LaY2Te4 (Cmcm, No. 63), (130) surface plane / r2SCAN+rVV10 / surface energy 0.6 J/m²
TaW (Cmmm, No. 65), (010) surface plane / r²SCAN / surface energy 3.0 J/m²
YSn2 (Cmcm, No. 63), (010) surface plane / r²SCAN / surface energy 0.9 J/m²
ZrZn2In (P4/mmm, No. 123), (221) surface plane / r²SCAN / surface energy 1.5 J/m²
Nd4Cu2O7 (C2/m, No. 12), (310) surface plane / r²SCAN / surface energy 0.9 J/m²
antiperovskite Ca3PbO (Pm-3m, No. 221), (110) surface plane / r²SCAN / surface energy 0.9 J/m²
Sc4AuGa3 (P4/mmm, No. 123), (111) surface plane / r2SCAN+rVV10 / surface energy 1.5 J/m²
Cu4TiTe4 (I-42m), (001) surface / r²SCAN / surface energy 0.5 J/m²
PrIrAl6 (P4/mmm), (103) surface / r²SCAN / surface energy 1.3 J/m²
Pd5Al2Si (Pbam), (041) surface / DFT-LDA / surface energy 1.7 J/m²
MgRh2Ge (Fm-3m, No. 225), (110) surface plane / r²SCAN / surface energy 1.3 J/m²
HfMnGe (P-62m, No. 189), (0001) surface plane / r²SCAN / surface energy 2.1 J/m²
fcc germanium, (111) surface plane / r²SCAN / surface energy 0.3 J/m²; vs measured: Ge (Fd-3m): surface energy 1.06 J/m² ((111) face)
Sr5Nb4O15 (P-3m1, No. 164), (01-12) surface plane / r2SCAN+rVV10 / surface energy 1.2 J/m²
Ruddlesden-Popper barium orthoplumbate, (101) surface plane / r2SCAN+rVV10 / surface energy 1.0 J/m²
MgCl6 (P-1, No. 2), (010) surface plane / r2SCAN+rVV10 / surface energy 0.1 J/m²
In2AsS (P4/mmm, No. 123), (001) surface plane / r²SCAN / surface energy 0.4 J/m²
Zn27O26Se (F-43m, No. 216), (110) surface plane / r²SCAN / surface energy 1.0 J/m²
MgSc2O4 (Fd-3m), (100) surface / r2SCAN+U+rVV10 / surface energy 1.5 J/m²
In2TeS4 (I4/m, No. 87), (121) surface plane / r²SCAN / surface energy 0.3 J/m²
K2Zn5As4 (Cmcm, No. 63), (010) surface plane / r²SCAN (remark: perhaps lowered by a distortion) / surface energy 0.5 J/m²
ZrTiGe (I4/mmm, No. 139), (001) surface plane / r²SCAN / surface energy 1.7 J/m²
NaYSi4 (I-4m2, No. 119), (001) surface plane / r²SCAN / surface energy 0.7 J/m²
AgInGeSe4 (I-4, No. 82), (121) surface plane / r2SCAN+rVV10 (remark: may be polar) / surface energy 0.6 J/m²
MnFe3Si4 (R3, No. 146), (3-1-21) surface plane / r²SCAN / surface energy 2.0 J/m²
Dy2Rh3Si5 (C2/c, No. 15), (12-1) surface plane / r²SCAN / surface energy 1.7 J/m²
Hf3Se2 (P6_3/mmc, No. 194), (10-10) surface plane / r2SCAN+D4 / surface energy 1.7 J/m²
B2 NiGa, (110) surface plane, spin polarization neglected / r²SCAN / surface energy 1.2 J/m²
WCd11As24 (C222, No. 21), (021) surface plane / r2SCAN+rVV10 (remark: perhaps lowered by a distortion) / surface energy 0.7 J/m²
La5Ta2O12 (C2/m, No. 12), (11-1) surface plane / r²SCAN / surface energy 0.9 J/m²
CdZnSe2 (P-4m2), (100) surface / r²SCAN / surface energy 0.4 J/m²
Bi3TaO7 (C222_1, No. 20), (110) surface plane / r²SCAN / surface energy 0.5 J/m²